Calculated properties

SnReSe₂Te₂ in Pm, at a pressure of 4.5 GPa | r2SCAN+rVV10 | DOS within ~0.2 eV of EF: 0.401 states/eV per atom
CoPd₂Ni in P4/mmm, +3% (110) biaxial strain, out-of-plane dimension fixed | LDA | DOS within ~0.2 eV of EF: 1.732 states/eV per atom | spin polarization around the Fermi energy: -80.17 % | largest local magnetic moment (spin contribution): 1.988 μ_B
CdCo₂O₃ in I4̄m2 | PBE (remark: not the ground state; doubtful) | DOS within ~0.2 eV of EF: 0.600 states/eV per atom
Ru₂Rh in Cmcm, -0.8% uniaxial strain parallel to [100] | PBEsol | DOS within ~0.2 eV of EF: 0.854 states/eV per atom | strain energy Es: 1.385 meV atom⁻¹ | σ_uniaxial (tensile > 0): -4.108 GPa
GdPtHgCd in F-43m | r²SCAN | DOS within ~0.2 eV of EF: 0.539 states/eV per atom | average Fermi velocity: 7.367 10⁵ m/s | spin polarization around the Fermi energy: 6.15 % | largest local magnetic moment (spin contribution): 7.104 μ_B
BaSrV2O6 in P-6m2, no spin | r²SCAN (remark: doubtful: the cell may not be fully relaxed) | DOS within ~0.2 eV of EF: 0.170 states/eV per atom
CuIn2 in Cmmm | LDA | DOS within ~0.2 eV of EF: 0.335 states/eV per atom
WMoGeSi₃ in P4mm, (001)-plane biaxial strain: +1% | r²SCAN | DOS within ~0.2 eV of EF: 0.083 states/eV per atom | strain energy Es: 4.055 meV atom⁻¹ | avg. in-plane stress (+ = tension): 4.720 GPa
Zr₂Ti₂CN₃ in R3̄m, (0001)-plane biaxial strain: +0.75% | r²SCAN | DOS within ~0.2 eV of EF: 0.336 states/eV per atom | strain energy Es: 1.706 meV atom⁻¹ | avg. in-plane stress (+ = tension): 3.578 GPa
YZr in P6̄m2 | r²SCAN | DOS within ~0.2 eV of EF: 1.303 states/eV per atom | average Fermi velocity: 2.780 10⁵ m/s
ZrNbC₂ in R3̄m | LDA | DOS within ~0.2 eV of EF: 0.315 states/eV per atom | average Fermi velocity: 6.312 10⁵ m/s
Ga₂MnGeTe₅ in P3m1 | rev-vdW-DF2 | DOS within ~0.2 eV of EF: 0.477 states/eV per atom | spin polarization around the Fermi energy: -5.41 % | largest local magnetic moment (spin contribution): 3.499 μ_B